First-principles data

## hexagonal Os (osmium) (P6_3/mmc), one carbon atom captured by a single vacancy, C at a site neighboring 5 Os
DFT (r2SCAN) results
d_min(C-Os): 2.00 Å
C offset from the closest perfect-lattice Os position (a vacancy): 1.57 Å